Computed values

When substitutional P on the Se site (site 3 of 3) in zirconium tin selenide (ZrSn$_{2}$Se$_{6}$) in #164 (1/24 substitution) is calculated with rev-vdW-DF2 (remark: doubtful: it includes the strain energy of another functional's geometry), the substitution energy is 1.7 eV.
When the (11$\bar{2}$0) surface plane of Co$_{2}$AgAl intermetallic in #156 (slab thickness = 6.7 Å) is calculated with r2SCAN+rVV10, the density of states within about 0.2 eV of the Fermi level is 0.517 states/eV per atom, the spin polarisation near the Fermi level is -45.50 % and the largest spin moment on one atom is 2.147 μB.
We ran rVV10 on substitutional Si on the As site in AsOF in #9 (1/12 substitution) and found that its net spin moment of the cell is 1 μB.
When M-type LuTaO4 in C2/c is calculated with HSE06 hybrid DFT, the lattice constant a is 6.922 Å, the lattice constant b is 10.87 Å, the lattice constant c is 5.029 Å, the density is 9.723 g/cm³, the mean distance to the nearest neighbour is 1.955 Å and the β of the conventional cell is 130.7 °. In experiments on LuTaO4 (phase not stated), the density is 9.75 g/cm³.
We ran r2SCAN meta-GGA on substitutional Lu on the Y site in YRhAu$_{2}$ intermetallic in #123 (1/8 substitution) and found that its density of states within about 0.4 eV of the Fermi level is 0.176 states/eV per atom.
We ran r2SCAN meta-GGA on Ti$_{3}$GeN$_{2}$ in #194 and found that its lattice constant a is 3.001 Å and its lattice constant c is 17.86 Å.
When an atomically thin sheet of pyrophyllite dehydroxylate (Al$_{2}$Si$_{4}$O$_{11}$) (layer number N = 1) is calculated with MACE-MPA-0+D3(BJ) (machine-learned potential), the cleavage energy is 0.2 J/m².
When the (101) surface plane of NiCuIn$_{4}$ intermetallic in #123 (slab thickness = 14.3 Å) is calculated with DFT-LDA, the theoretical band gap is 0.0 eV.
When the (110) surface plane of LuPo in #225 (slab thickness = 10.9 Å) is calculated with r2SCAN+SOC (remark: doubtful: it includes the strain energy of another functional's geometry), the surface energy is 0.5 J/m².
We ran HSE12s on Ba3SrPo4 in Pm-3m and found that its theoretical band gap is 2.1 eV.
When the (001) surface plane of vanadium tungsten silicide (V$_{2}$WSi$_{6}$) in #21 (slab thickness = 19.1 Å) is calculated with HSE06 hybrid DFT (remark: doubtful: it includes the strain energy of another functional's geometry), the surface energy is 2.4 J/m².
We ran DFT (PBEsol) on substitutional I on the Te site (site 1 of 2) in Y$_{8}$GeP$_{3}$Te$_{4}$ in #166 (1/8 substitution) and found that its substitution energy is 0.7 eV.
We ran PET-OMat-S (machine-learned potential) on BaSr$_{2}$Zn$_{4}$ intermetallic in #71 and found that its formation energy is -0.2 eV per atom.
When neutral Mg on the Rh site in MgRhIn$_{2}$ intermetallic in #63 (24 atoms/cell) is calculated with BEEF-vdW, the density of states within about 0.4 eV of the Fermi level is 0.397 states/eV per atom.
When substitutional Cd on the Sc site (site 2 of 2) in Sc$_{3}$ZrGa$_{12}$ intermetallic in #123 (1/6 substitution) is calculated with r2SCAN+SOC (remark: doubtful: it includes the strain energy of another functional's geometry), the substitution energy is 3.1 eV.
We ran r2SCAN+rVV10 on the (100) surface plane of YCuBC in #129 (slab thickness = 8.9 Å) and found that its work function is 3.8 eV.
When a neutral Te vacancy in a sheet of Li2TeI6 (63-atom cell, from the pure elements) is calculated with HSE06 hybrid DFT (remark: doubtful: it includes the strain energy of another functional's geometry), the formation energy is 3.8 eV.
We ran DFT (PBEsol) on Y5NiPb3 in P63/mcm and found that its density of states within about 0.4 eV of the Fermi level is 0.756 states/eV per atom.
We ran HSE06 hybrid DFT on the (11$\bar{2}$0) surface plane of MgZn$_{2}$SSe$_{2}$ in #156 (slab thickness = 6.0 Å) and found that its ionization potential is 6.5 eV.
When the (11$\bar{2}$0) surface plane of scandium copper phosphide (ScCu$_{4}$P$_{2}$) in #166 (slab thickness = 5.9 Å) is calculated with DFT (PBEsol), the surface energy is 1.4 J/m².
When the (100) surface plane of Na$_{2}$CdSiSe$_{4}$ in #121 (slab thickness = 11.2 Å) is calculated with r2SCAN meta-GGA, the ionization potential is 6.1 eV.
When tungsten molybdenum silicide (WMoSi$_{2}$) in #99 is calculated with PET-OMat-S (machine-learned potential), the bulk modulus is 225 GPa.
When Hg2AlIn7Sb8Te2 in Pm is calculated with PET-OMAD-S (machine-learned potential), the bulk modulus is 41 GPa.
We ran DFT (PBEsol) on the (110) surface plane of Pd$_{2}$AgGa intermetallic in #123 (slab thickness = 6.2 Å) and found that its work function is 4.6 eV.